rev-vdW-DF2 gives the reaction cyclo[CH(O)CH2CH2CHCHCH2CH2CH]* + O* → cyclo[C(O)CH2CH2CHCHCH2CH2CH]* + OH* on Pt(111) a C–H distance in the transition state, breaking bond of 1.34 angstrom, a d(H–O) at the transition state for the incipient bond of 1.39 angstrom, an abs(ν_imag) at the TS, rigid slab of 1541 cm^-1, a net Bader charge of the adsorbate at the transition state of -0.68 e and a ZPE difference between transition state and initial state of -0.09 eV.

rev-vdW-DF2 gives the reaction RhCp(CO)2* → Rh(cyclo[CCHCHCHCH])(CO)2* + H* on Rh(211) precovered with 11.2 H per nm² (1.78 nm² cell) (remark: the barrier may be too low, as DFT didn't follow the whole path; DFT didn't follow the whole path; the saddle is mainly another motion than the bond's breaking) a C–H distance in the transition state, breaking bond of 2.17 angstrom, an abs(ν_imag) at the TS, rigid slab of 246 cm^-1, a net Bader charge of the adsorbate at the transition state of -0.34 e and a ZPE difference between transition state and initial state of -0.10 eV.

rev-vdW-DF2 gives cyclo[CCCH2CH2CCHCH2CH]* + O* → cyclo[CCCH2CH2CCCH2CH]* + OH* on Ir(100) a C–H distance in the transition state, breaking bond of 1.46 angstrom, a d(H–O) at the transition state for the incipient bond of 1.26 angstrom, an abs(ν_imag) at the TS, rigid slab of 1826 cm^-1, a net Bader charge of the adsorbate at the transition state of -1.15 e and a ZPE difference between transition state and initial state of -0.16 eV.

rev-vdW-DF2 predicts that the reaction CH2CHNCH2* → CH2CHNCH* + H* on Al-terminated NiAl(100) has a C–H distance in the transition state, breaking bond of 1.62 angstrom, an abs(ν_imag) at the TS, rigid slab of 723 cm^-1, a net Bader charge of the adsorbate at the transition state of -2.81 e and a ZPE difference between transition state and initial state of -0.21 eV.

rev-vdW-DF2 gives the reaction Ru(PhEt)* → Ru(cyclo[C(CH2CH2)CHCHCHCHCH])* + H* on Ru(10-15) precovered with 13.3 O per nm² (1.35 nm² cell, PhEt: ethylbenzene) (remark: the surface itself rearranges; the search may have missed a lower arrangement of the layer) a C–H distance in the transition state, breaking bond of 1.79 angstrom, an abs(ν_imag) at the TS, rigid slab of 536 cm^-1, a net Bader charge of the adsorbate at the transition state of 1.11 e and a ZPE difference between transition state and initial state of -0.14 eV.